First-principles data

Task: estimate the PBE0-D3(BJ)//ωB97X-D3(BJ) result for the gas-phase dissociation AlMe2(NC4H8) → AlMe(NC4H8) + CH3 (ligand: pyrrolidino) (remark: not checked against measurements).
Answer: D_0 3.42 eV

Task: estimate the r2SCAN-D4//ωB97X-D3(BJ) result for the gas-phase dissociation Cu(OH)(iPr-amd) → Cu(iPr-amd) + OH (iPr-amd: N,N'-diisopropylacetamidinato) (remark: not checked against measurements).
Answer: D_0 3.58 eV

Task: estimate the PBE0-D3(BJ)//ωB97X-D3(BJ) result for the gas-phase dissociation YH(NMe2)2 → Y(NMe2)2 + H (remark: not checked against measurements).
Answer: D_0 2.91 eV

Q: What does r2SCAN-D4//ωB97X-D3(BJ) give for the gas-phase dissociation ScCl2(NHtBu) → ScCl(NHtBu) + Cl (remark: not checked against measurements)?
A: The D_0 is 5.36 eV.

Q: What does PBE0-D3(BJ)//ωB97X-D3(BJ) give for the gas-phase dissociation Mo(CO)5(SMe2) → Mo(CO)5 + Me2S (remark: not checked against measurements)?
A: The D_0 is 1.42 eV.

Task: estimate the PBE0-D3(BJ)//ωB97X-D3(BJ) result for the gas-phase dissociation MgH(NEt2) → MgH + NEt2 (remark: not checked against measurements).
Answer: D_0 2.85 eV

Q: What does CCSD(T)//ωB97X-D3(BJ) give for the reaction RhCl(CO)₃(g) → Rh(CO)₃(g) + Cl(g) (remark: not checked against measurements)?
A: The D_0 is 3.71 eV.

Task: estimate the r2SCAN-D4//ωB97X-D3(BJ) result for ScCl₃(tetrahydrofuran) → ScCl₃ + tetrahydrofuran, isolated molecules (thf: tetrahydrofuran) (remark: not checked against measurements).
Answer: D_0 1.65 eV